Calculated properties

[r²SCAN] Ca2 Ni1 Si1 (Pnma) (remark: only rough, in a semimetal): ratio of the second-greatest to the greatest of the three principal plasma energies = 0.39
[r²SCAN] Mn1 Pd6 Ta1 (P4/mmm): ratio of the second-greatest to the greatest of the three principal plasma energies = 1, share of sunlight that a flat surface absorbs = 41 %, transmittance of daylight through a film 10 nm thick = 10 %, plasmonic quality −ε1/ε2 at 633 nm = 0.00, reflectance at 633 nm = 62 %, contrast of the reflectance between polarisations at 633 nm = 0 points
[r²SCAN] Al1 Cu2 Sc1 (Fm-3m): ratio of the second-greatest to the greatest of the three principal plasma energies = 1, share of sunlight that a flat surface absorbs = 45 %, transmittance of daylight through a film 10 nm thick = 39 %, plasmonic quality −ε1/ε2 at 800 nm = 0.209, reflectance at 800 nm = 61 %, contrast of the reflectance between polarisations at 800 nm = 0 points
[r²SCAN+rVV10] In1 Y2 (P63/mmc): ratio of the second-greatest to the greatest of the three principal plasma energies = 0.87, share of sunlight that a flat surface absorbs = 48 %, transmittance of daylight through a film 10 nm thick = 32 %, plasmonic quality −ε1/ε2 at 633 nm = 0.02, reflectance at 633 nm = 50 %, contrast of the reflectance between polarisations at 633 nm = 2 points
[r²SCAN] N1 Zn1 Zr2 (P63/mmc): ratio of the second-greatest to the greatest of the three principal plasma energies = 1, share of sunlight that a flat surface absorbs = 45 %, transmittance of daylight through a film 200 nm thick = 0.00 %, plasmonic quality −ε1/ε2 at 555 nm = 0.00, reflectance at 555 nm = 47 %, contrast of the reflectance between polarisations at 555 nm = 2 points
[r²SCAN] In3 Te4 (R-3m): ratio of the second-greatest to the greatest of the three principal plasma energies = 1, share of sunlight that a flat surface absorbs = 54 %, transmittance of daylight through a film 10 nm thick = 26 %, plasmonic quality −ε1/ε2 at 633 nm = 0.00, reflectance at 633 nm = 45 %, contrast of the reflectance between polarisations at 633 nm = 1 points
[r²SCAN+rVV10] SrLa3Te4 (Cmmm): ratio of the second-greatest to the greatest of the three principal plasma energies = 0.88, share of sunlight that a flat surface absorbs = 59 %, transmittance of daylight through a film 10 nm thick = 80 %, plasmonic quality −ε1/ε2 at 633 nm = 0.00, reflectance at 633 nm = 23 %, contrast of the reflectance between polarisations at 633 nm = 4 points
[r²SCAN] Cd1 Rh2 Th2 (P4/mbm): ratio of the second-greatest to the greatest of the three principal plasma energies = 0.86, share of sunlight that a flat surface absorbs = 38 %, transmittance of daylight through a film 10 nm thick = 22 %, plasmonic quality −ε1/ε2 at 633 nm = 0.21, reflectance at 633 nm = 60 %, contrast of the reflectance between polarisations at 633 nm = 2 points